At the ωB97M-V//ωB97X-D3(BJ) level, the gas-phase dissociation GaMe(SH)⁺ → Ga(SH) + CH3⁺ (remark: not checked against measurements) shows a dissociation energy at 0 K of 4.27 eV. At the ωB97M-V//ωB97X-D3(BJ) level, the gas-phase dissociation Ni(CO)3(NCMe)⁺ → Ni(CO)2(NCMe) + CO⁺ (NCMe: acetonitrile) (remark: not checked against measurements; far from the other functionals; the double hybrid and the other functionals disagree) shows a dissociation energy at 0 K of 8.64 eV. At the ωB97M-V//ωB97X-D3(BJ) level, the gas-phase dissociation GeHFCl2⁻ → GeFCl2⁻ + H (remark: not checked against measurements) shows a dissociation energy at 0 K of 0.80 eV. At the ωB97M-V//ωB97X-D3(BJ) level, the gas-phase dissociation GaCpMe⁺ → GaMe⁺ + Cp (remark: not checked against measurements) shows a dissociation energy at 0 K of 3.66 eV. According to ωB97M-V//ωB97X-D3(BJ), the gas-phase dissociation BBr3(SMe2)⁺ (in loosely held pieces) → BBr2(SMe2) + Br⁺ (remark: not checked against measurements; DFT may falsely share the charge between the ion's pieces) has a dissociation energy at 0 K of 6.71 eV. According to ωB97M-V//ωB97X-D3(BJ), the gas-phase dissociation Ge(OEt)3⁺ → Ge(OEt)2⁺ (rearranged) + OEt (remark: not checked against measurements; a structure keeps a stray imaginary mode) has a dissociation energy at 0 K of 3.18 eV. According to ωB97M-V//ωB97X-D3(BJ), the gas-phase dissociation AlCl(OEt)⁻ → Al(OEt) + Cl⁻ (remark: not checked against measurements) has a dissociation energy at 0 K of 1.31 eV. At the ωB97M-V//ωB97X-D3(BJ) level, the gas-phase dissociation Ni(CO)4⁺ → Ni(CO)3⁺ + CO (remark: not checked against measurements; unsure, as CCSD(T) disagrees; the double hybrid and the other functionals disagree; may be wrong, to judge by measurements) shows a dissociation energy at 0 K of 0.80 eV.